crystal & symmetry & system & theory & result & lab value \\
\hline
MgAlPO & No. 36 & - & r²SCAN+rVV10 & density ρ 2.71 g/cm³; E$_{compound}$ − E$_{competing}$ phases 87 meV/atom; E$_{coh}$ per atom 4.78 eV atom⁻¹ & - \\
Ca$_2$SiO$_4$ & No. 227 & - & HSE06 & theoretical bandgap energy 4.03 eV & - \\
CuSeO$_4$ & No. 62 & - & r²SCAN+rVV10 & formation energy per atom -0.74 eV atom⁻¹ & CuSeO4 (phase not stated): formation enthalpy -114.36 kcal/mol (298 K) \\
LuFe2SiC & Cmcm & - & r²SCAN & bulk modulus K 149 GPa & - \\
Ga2SiO3 & P-1 & - & r²SCAN & density ρ 3.95 g/cm³; E$_{compound}$ − E$_{competing}$ phases 83 meV/atom; E$_{coh}$ per atom 5.16 eV atom⁻¹ & - \\
ScTiSbO6 & Pnc2 & - & r²SCAN+rVV10 & formation energy per atom -2.87 eV atom⁻¹ & - \\
Fe2ScSbS5 & C2/m & - & HSE06+D3 & maximum on-site magnetic moment 3.51 Bohr magnetons; μ$_{0M}$ 0.00 T; min(E$_{non}$-FM) − E$_{FM}$ -42 meV per magnetic atom & - \\
cesium chromium oxide CsCr$_3$O$_8$ & No. 147 & - & r²SCAN+U & bulk modulus K 21 GPa & - \\
Mn-Cu-Ga compound Mn$_2$Cu$_3$Ga & No. 166 & - & r²SCAN & maximum on-site magnetic moment 4.11 Bohr magnetons; μ$_{0M}$ 0.00 T; absolute DOS spin polarization at E$_F$ 0.00 %; min(E$_{non}$-FM) − E$_{FM}$ -209 meV per magnetic atom & - \\
TaRe2C2 & R-3m & (10-11) surface & r²SCAN & work function φ 4.89 eV & - \\
Ti3OsIr & I4mm & - & r²SCAN & density ρ 11.65 g/cm³; E$_{compound}$ − E$_{competing}$ phases 11 meV/atom; E$_{coh}$ per atom 6.64 eV atom⁻¹; density of states at the Fermi level 0.35 per eV per atom & - \\
sinoite (Si$_2$ON$_2$) & - & - & r²SCANh & theoretical E$_g$ (direct) 6.44 eV; density ρ 2.82 g/cm³; E$_{compound}$ − E$_{competing}$ phases -26 meV/atom & density 2.84 g/cm³ (sinoite, calculated from X-ray cell) \\